crystal  system  theory  remark  result
vacuum-separated Hf0.5Zr0.5O2 (010) slab containing 6 cation layers and constructed from the monoclinic structure (space group P21/c)  27 Å² in-plane cell with alternate Hf and Zr layers, 2 O removed and 2 NH substituted at each of the two surfaces  LDA on r2SCAN+rVV10 geometries  not checked against measurements  surface energy σ (mean of both faces, relative to the crystal and free NH3 and H2O at 0 K) 2.77 J m-2; energy with respect to the bulk monoclinic (P21/c) phase and isolated NH3 and H2O molecules at 0 K 766.6 meV per cation; energy of reaction of the bare film with NH3 to release H2O, per O replaced by NH (exothermic if negative) 0.934 eV
a free-standing (001) film of 7 cation layers cut from monoclinic (P21/c) HfO2  bare  LDA on r2SCAN+rVV10 geometries  not checked against measurements  surface energy σ (mean of both faces) 1.99 J m-2; relative energy ΔE referenced to monoclinic P21/c bulk 468.2 meV per cation; magnitude of the vacuum-level step across the film 0.02 eV
substrate-free ZrO2 film 8 cation layers thick, cut parallel to the (112) plane of the tetragonal P42/nmc crystal  Miller indices refer to a 3.6 × 3.6 × 5.2 Å cell, 2 O per 37 Å² cell on each surface replaced by 2 F each  one-shot HSE06 on r2SCAN+rVV10 orbitals and geometries  not checked against measurements  surface energy σ (mean of both faces, relative to the crystal and free HF and H2O at 0 K) -0.66 J m-2; energy with respect to the bulk monoclinic (P21/c) phase and isolated HF and H2O molecules at 0 K -92.4 meV per cation; bulk energy difference ΔE, parent phase minus monoclinic (P21/c) phase 96.6 meV per cation; ΔE_rxn per O exchanged for 2 F (clean-slab reference, HF consumed, H2O formed, negative if favored) -2.609 eV; ionisation potential shift relative to the clean slab (measured from the bulk valence band maximum, averaged over the two faces) 3.19 eV
freestanding (101)-oriented rutile TiO2 (P42/mnm) film 5 cation layers thick  no adsorbates  HSE06 on r2SCAN+rVV10 geometries  not checked against measurements  surface energy σ (mean of both faces) 1.17 J m-2; magnitude of the vacuum-level step across the film 0.01 eV